Computed values

compound	space group	case	method	remark	result
vdW heterojunction of 1L PtSe₂ on 1L HfSe₂ with antiparallel AbC-BaC stacking order	-	sites lettered from the bottom, anions in capitals, strained to a common lattice	DFT (LDA)	not checked against measurements	VBM relative to the vacuum level above -5.745 eV; conduction-band minimum (CBM) measured from the upper-surface vacuum level -5.523 eV
3C-SiC	F-43m	Mo on Si's site, neutral, 2 unpaired electrons, 1e20 defects/cm³	PBEsol (partly with r²SCAN force constants) + T-matrix and Boltzmann transport	the same calculation in r2SCAN missed its lab check; leaves out scattering by the defect's spin or reorientation; may not be converged in the phonon mesh; from a small supercell, whose images affect the defect strongly	phonon thermal conductivity at 300 K with mean free paths limited to 20 nm by boundary scattering 30.1 W m⁻¹ K⁻¹; phonon thermal conductivity at 300 K with mean free paths limited to 100 nm by boundary scattering 66.2 W m⁻¹ K⁻¹; phonon thermal conductivity at 300 K with mean free paths limited to 1000 nm by boundary scattering 106 W m⁻¹ K⁻¹
hydroxylated monoclinic ZrO2(-111), with 4.5 bridging OH per nm²	-	reaction O-H* + HfCp(OMe)3 → O-Hf(OMe)3* + CpH (HfCp(OMe)3 = (cyclopentadienyl)trimethoxohafnium), 1.33 nm² cell	r²SCAN+rVV10	this method missed its lab check on barriers	TS energy relative to separated reactants -2.66 eV
HfRh3	Pm-3m	r2SCAN structure	hybrid DFT (HSE06)	-	resistivity–mean free path product, constant-λ approximation 8.06 ×10⁻¹⁶ Ω m²
amorphous In-Zn-O with In:Zn = 1:3	-	In atom (neighbours O at 2.11, 2.14, 2.16, 2.17 and 2.30 Å; nearest metal Zn at 3.02 Å; 2.6 Å from the defect) at an O vacancy (charge +1; the missing O was bonded to 1 In and 3 Zn; nearest metals Zn at 1.9 Å, Zn at 2.0 Å, Zn at 2.4 Å, In at 2.6 Å and Zn at 3.1 Å)	DFT (r2SCAN)	a learned potential made the glass; it may ionize in a larger cell; this form is never the stable one in HSE06	atomic s spin population ρ_s in the PAW sphere 0.004 electrons; p contribution to the atom's net spin in its projector augmented-wave (PAW) sphere 0.001 electrons; d-orbital spin population in the atom's PAW sphere 0.002 electrons
isolated Tc⁰–Hg⁰ atom pair	-	lowest electronic state found	scalar-relativistic r²SCAN	-	HOMO energy at 1.5 Å -3.97 eV; HOMO energy at 1.6 Å -3.79 eV; HOMO energy at 1.8 Å -3.70 eV; HOMO energy at 2 Å -4.03 eV; HOMO energy at 2.2 Å -3.91 eV; HOMO energy at 2.4 Å -3.75 eV
O dangling bond (one Al back-bond) near the a-Al₂O₃/1L-MoS₂ interface	-	0.3 Å into the amorphous Al2O3 from interface 2	r²SCAN+rVV10	one site in one model; shallow levels aren't counted; a nearby site is lower; a lower state of another sort isn't counted; includes a wider rearrangement of the stack	energetically favored charge state with E_F at the top of the valence band of monolayer MoS₂ 1 e; net charge of the most stable defect state when the Fermi level is aligned with the CBM of the MoS₂ monolayer -1 e
diamond-cubic germanium	Fd3̄m, No. 227	substitutional N, in its lowest form at each charge	DD-r²SCAN	-	trace of the relaxation volume tensor for q = +1, E_F at the VBM -23.8 Å3; relaxation volume in charge state +1 with the Fermi level at the conduction band minimum -16.0 Å3; gradient of formation energy against tensile biaxial strain, (001) plane, charge +1, p-type limit (E_F at VBM) 143 meV/%; ∂E_form/∂ε for [110] uniaxial loading with free lateral relaxation, tensile strain positive, charge +1, Fermi energy at the VBM 70 meV/%
In(acac)3/hydroxylated α-Al₂O₃(0001), bridging OH density 15.3 nm⁻²	-	coverage 0.73 per nm², intact	RPBE-D3//r²SCAN+rVV10	not checked against measurements	adsorption energy, negative when adsorption is favourable -1.70 eV
α-cristobalite SiO2(101) with 2.4 OSiMe3 and 2.4 OH per nm²	-	surface Si atom (bonded to O and 2 C, and to O of the adsorbate; 1.2 Å below the adsorbate-free surface's top heavy atom) beside reacted O2 (turned into CH3O2 (with CH3 from the slab, on Si)), coverage 0.61 per nm²	PBEsol ΔSCF on r²SCAN+rVV10 geometries	its lab check passed, but had no case like this; one of several forms of this termination; other products may be lower	Si 2p3/2 XPS binding energy referred to the vacuum level of the surface before adsorption and calibrated to a single measured peak 106.52 eV; Si 2p3/2 CLS relative to the substrate component -1.06 eV
gaseous GaH3(OMe2)	-	name: (dimethyl ether)trihydridogallium	ωB97M-V without VV10//ωB97X-D3(BJ)	not checked against measurements	average static electronic dipole polarizability 9.85 Å3
a shorted capacitor of tetragonal (P4mm) PbTiO3 (001) between SrO-ended SrMoO3(001) electrodes	-	17 cation planes thick, ending in TiO2, cubic perovskite SrMoO3 strained to fit the film, abrupt single-domain model	r²SCAN+rVV10	not checked against measurements; sensitive to the k-mesh; carriers spilled into the film in r2SCAN+rVV10, so barriers and fields reflect a pinned band edge, not the interface	normal component of the electric field within the film (negative if directed against the polarisation) -3.5 MV/cm
interstitial iron within the layer of free-standing single-layer 2H-MoTe₂	-	-	hybrid DFT (HSE06)	a hybrid suits the metal reservoir poorly; not checked against measurements	E_form (neutral, bcc Fe reference) 1.42 eV
amorphous In-Zn oxide (In:Zn = 1:1)	-	O atom (bonded to 3 In and 1 Zn; 3.08 Å from the defect) at interstitial H (charge +1; as a hydroxyl; nearest metals In at 2.6 Å, Zn at 2.6 Å, In at 2.7 Å, In at 2.9 Å and In at 3.0 Å)	DFT (r2SCAN)	not checked against measurements; a learned potential made the glass; includes a lasting rearrangement of the glass; without the cell's charged background, about 0.2 eV higher per unit of positive charge; with the core hole its sign may differ	O 1s binding energy shift without final-state effects, relative to the O average in the defect-free film 0.18 eV; O 1s binding energy shift in the initial-state approximation, relative to the same atom without the defect 0.08 eV
Al1 Os1	Pm3̄m, No. 221	H bound to the Al vacancy, H next to 1 Os and 3 Al, one Os atom moved from its own site to a site of Al	DFT (r2SCAN)	-	lowest of the three local vibrational mode energies of H (host atoms fixed) 86 meV; H LVM energy (middle of 3 modes, fixed host) 88 meV; ħω_max of the three H modes (fixed host) 236 meV
chlorine-covered silicon (001)-2×1 surface with its in-plane lattice parameter changed by −3.0%	-	reaction SiCl2(g) + Cl* → SiCl3* (insertion in a surface bond) at a surface Si atom, 2.22 nm² cell	rev-vdW-DF2//r²SCAN+rVV10	not checked against measurements	adsorption energy of the reactant before it reacts (negative values mean binding) -0.27 eV; energy of the product relative to the separated reactants -1.08 eV
SiCl₃N(CH₃)₂* dissociation to SiCl₂N(CH₃)₂* + Cl* on Si-terminated IrSi(011) (cell axes ordered b < a < c)	-	-	harmonic transition-state theory on rev-vdW-DF2	this method missed its lab check on barriers	decadic logarithm of the forward rate coefficient in s⁻¹ at 200 °C 8.8; decadic logarithm of the forward rate coefficient in s⁻¹ at 300 °C 9.4; decadic logarithm of the forward rate coefficient in s⁻¹ at 400 °C 9.9; lg(k_rev/s⁻¹) at 300 °C, site-normalised, unit coverages -7.1; log10 γ at 300 °C, γ = reaction probability per gas-surface collision -0.6
amorphous InGaZnO4	-	O atom (bonded to 2 In and 2 Zn; 3.81 Å from the defect) at interstitial H (charge -1; as a hydroxyl; nearest metals In at 2.5 Å, Ga at 2.6 Å, Ga at 2.7 Å, In at 2.8 Å and Ga at 2.9 Å)	HSE06 on r²SCAN geometries	such values missed their lab check; a learned potential made the glass; metals trap two of the electrons, and in HSE06 such forms are almost never as stable as charge +1	¹⁷O C_Q -3.51 MHz
amorphous In-Ga-Zn-O (In:Ga:Zn = 3:1:1)	-	O atom (bonded to 3 In; 2.59 Å from the defect) at an O vacancy (charge +2; the missing O was bonded to 2 In and 2 Zn; nearest metals In at 2.0 Å, Zn at 2.3 Å, Zn at 2.3 Å, In at 3.0 Å and Zn at 3.4 Å)	DFT (r2SCAN)	not checked against measurements; a learned potential made the glass; includes a lasting rearrangement of the glass; without the cell's charged background, about 0.2 eV higher per unit of positive charge; with the core hole its sign may differ	O 1s binding energy shift without final-state effects, relative to the O average in the defect-free film -0.17 eV; O 1s binding energy shift in the initial-state approximation, relative to the same atom without the defect 0.36 eV
amorphous In-Ga-Zn-O (In:Ga:Zn = 3:1:2)	-	Zn atom (bonded to 4 O; 2.36 Å from the defect) at interstitial H (charge -1; as a hydroxyl; nearest metals Zn at 2.4 Å, Zn at 2.4 Å, In at 2.6 Å, In at 2.7 Å and In at 2.9 Å)	HSE06 on r²SCAN geometries	such values missed their lab check; a learned potential made the glass; the structure isn't a minimum in HSE06; it may ionize in a larger cell; metals trap two of the electrons, and in HSE06 such forms are almost never as stable as charge +1; includes a lasting rearrangement of the glass	⁶⁷Zn quadrupole coupling C_Q (eQV_zz/h) -16.3 MHz
tantalum(V) nitride	Cmcm, No. 63	interstitial C atom, with the pure elements as reservoirs	hybrid DFT (HSE06)	a lower state may be missing; not checked against measurements	formation energy ΔE_f with the Fermi level at the center of the bandgap 0.47 eV; equilibrium charge state for a mid-gap Fermi level 4 e; formation energy (charge +4, Fermi level at VBM) -4.07 eV; formation energy (charge +2, Fermi level at VBM) -0.39 eV; formation energy (charge -2, Fermi level at VBM) 7.18 eV
amorphous In-Ga-Zn oxide (In:Ga:Zn = 4:2:3)	-	O atom (bonded to 2 In and 2 Zn at 1.93 to 2.24 Å), defect-free, quenched sample 2	DFT (r2SCAN)	such values missed their lab check; a learned potential made the glass; the sign means little, as η is near 1	¹⁷O C_Q -2.08 MHz; asymmetry parameter of the nuclear quadrupole interaction 0.90
D022 NbPd₃	I4/mmm, No. 139	r2SCAN structure	LAK + Boltzmann transport with a constant mean free path	the same calculation in r2SCAN missed its lab check	ordinary low-field Hall coefficient R_H for B ∥ a at 295 K (negative for electrons) 0.726 ×10⁻¹⁰ m³/C; low-field ordinary Hall coeff. (295 K, B ∥ c, n-type negative) 0.187 ×10⁻¹⁰ m³/C; orientation-averaged normal Hall coefficient at 295 K (low field, negative for n-type conduction) 0.546 ×10⁻¹⁰ m³/C
native oxide of tungsten, modeled as amorphous WO₃ with 4.1 OH per nm²	-	reaction O-H* + Ru(tmm)(CO)3 → O-Ru(CO)3(tmm·H)* (Ru(tmm)(CO)3 = tricarbonyl(trimethylenemethane)ruthenium) at a full inhibitor layer of trimethoxy(propyl)silane (bound by Si(nPr)(OMe)3 + H* → SiC5H13O2* + CH4O; 2.0 per nm²), 1.46 nm² cell, gas at 10 Pa	transition-state theory on optB88-vdW//r²SCAN+rVV10	not checked against measurements; a structure isn't fully relaxed; an upper limit; from a constrained structure, not a true saddle; one patch of a glass that a learned potential made; other bonds change too; the final products' energy is unknown; the true top may be higher; with estimated vibrations	log10 of the net rate per site in s⁻¹ at 150 °C, ignoring competing reactions -10.4; log10 of the net rate per site in s⁻¹ at 250 °C, ignoring competing reactions -8.6; log10 of the net rate per site in s⁻¹ at 350 °C, ignoring competing reactions -7.3
RuO₂ adsorbed on O-precovered Ru(0001) with 9.8 O atoms per nm²	-	1.02 nm² cell	rev-vdW-DF2	-	total net Bader charge summed over the adsorbate atoms -0.19 e; work-function difference between the surface with and without the adsorbate 0.07 eV; highest unscaled harmonic adsorbate frequency ω_max 953 1/cm
gaseous TaF4(SMe)	-	name: tetrafluoro(methanethiolato)tantalum	binary-encounter-Bethe (BEB) theory on Hartree-Fock orbitals with an ωB97M-V threshold	not checked against measurements; Hartree-Fock's electronic state may differ from DFT's	total electron-impact ionization cross section Q_ion(100 eV) 12.5 Å²; total electron-impact ionization cross section Q_ion(200 eV) 10.9 Å²; total electron-impact ionization cross section Q_ion(500 eV) 6.89 Å²; total electron-impact ionization cross section Q_ion(1000 eV) 4.32 Å²
copper	Fm3̄m, No. 225	substitutional Mo-F pair (both on Cu sites), 108-site supercell, 4.58 Å apart, on lattice sites 4.37 Å apart, sharing no host neighbours	DFT (r2SCAN)	this method missed its lab check on indium's pairs in Cu and Ag	binding energy (positive for attraction) 0.072 eV
gas-phase dissociative electron attachment e⁻ + Ir(OMe)2 → Ir(OMe)⁻ + OCH3	-	-	ωB97M-V//ωB97X-D3(BJ)	not checked against measurements; a ground state's spin is unsure	E_th (thermochemical, 0 K) 2.18 eV
water-solvated anion C₆H₅O₃⁻	-	singlet; ligand, in any protonation state: maltolate	B3LYP-D4/C-PCM with no outer waters	-	maximum harmonic vibrational wavenumber 3235 1/cm
reaction AlH3(N(CH3)3)* → AlH2(N(CH3)3)* + H* on Al/Ni-terminated NiAl(110) precovered with 22.4 Ni per nm²	-	0.94 nm² cell	harmonic transition-state theory on rev-vdW-DF2	this method missed its lab check on clean surfaces' barriers; a bond is so stretched that an adsorbate may be little more than its pieces; an adsorbed state may be short-lived; it may split as it lands; may be too fast, as any rise to the separated fragments isn't counted	decadic logarithm of the forward rate coefficient in s⁻¹ at 200 °C 13.0; decadic logarithm of the forward rate coefficient in s⁻¹ at 300 °C 13.1; decadic logarithm of the forward rate coefficient in s⁻¹ at 400 °C 13.1
amorphous In-Ga-O with In:Ga = 1:1	-	In atom (bonded to 5 O; 2.67 Å from the defect) at interstitial H (charge +1; as a hydroxyl; nearest metals Ga at 2.4 Å, In at 2.7 Å, Ga at 2.8 Å, In at 2.9 Å and In at 3.1 Å)	LAK on r²SCAN geometries	such values missed their lab check, which had only other elements; a learned potential made the glass; includes a lasting rearrangement of the glass	¹¹⁵In quadrupole coupling C_Q (eQV_zz/h) 216 MHz
amorphous In-Ga-O with In:Ga = 3:1	-	O atom (bonded to 3 In at 2.08 to 2.13 Å), defect-free, quenched sample 2	DFT (r2SCAN)	such values missed their lab check; a learned potential made the glass	¹⁷O C_Q 4.93 MHz; asymmetry parameter of the nuclear quadrupole interaction 0.54